Computed values

With DFT (LDA), we obtain for SnGe5C2 (P3m1) a density of states within about 0.4 eV of the Fermi level of 0.182 states/eV per atom.

Calculations on TaNb3O8 (Cmmm, No. 65) with DFT-PBEsol yield a density of states within about 0.4 eV of the Fermi level of 0.469 states/eV per atom.

With DFT-PBEsol, we obtain for Nb5N6 (P63/mcm) (+2% biaxial strain in the (11-20) plane) (remark: doubtful) a density of states within about 0.4 eV of the Fermi level of 0.296 states/eV per atom.

Calculations on Li2AgBi (P4/mmm, No. 123) (P4/mmm ordering, 33% unlike pairs) with vdW-DF-C09 (remark: doubtful) yield a density of states within about 0.4 eV of the Fermi level of 0.231 states/eV per atom.

Calculations on TiRuIr2Si8 (P2/m) (at 4 GPa) with DFT-PBEsol yield a density of states within about 0.4 eV of the Fermi level of 0.388 states/eV per atom.

With DFT-PBE, we obtain for PtBiTe (P213) (-0.5% biaxial strain in the (001) plane) a density of states within about 0.4 eV of the Fermi level of 0.461 states/eV per atom, an energy relative to the unstrained cell of 0.603 meV/atom and a mean in-plane stress, positive in tension of -0.741 GPa.

Calculations on Pt6CoNiSi8 (Cm, No. 8) (ε_biax = +2% in the (001) plane) with DFT-PBE yield a density of states within about 0.4 eV of the Fermi level of 0.297 states/eV per atom, an energy relative to the unstrained cell of 10.20 meV/atom and a mean in-plane stress, positive in tension of 5.396 GPa.

Calculations on Ti3W2Al11 (P4mm) with DFT-PBEsol (remark: doubtful: the average over energy may be far from the value at the Fermi level itself, and can even change the other way) yield a density of states within about 0.4 eV of the Fermi level of 0.413 states/eV per atom.